{"formula": "GeVTe₃", "sg": "P-1", "xc": "DFT-HSE06", "computed least direct gap [eV]": 0.90}
{"formula": "ZnFe₂F₆", "sg": "P4₂/mnm", "xc": "r2SCAN+U", "mean spins with what they induce (Fe) [μB]": 4}